DFT results

r²SCAN+rVV10 gives B1 Ba1 N3 Sr2 [P4/mmm] a ΔH$_{f}$ of -1.07 eV/atom.
r2SCAN predicts that Ca1 Co4 P3 [P4/mmm] has a modulus of rigidity (G) of 70.4 GPa and a Young's modulus (Y) of 169 GPa.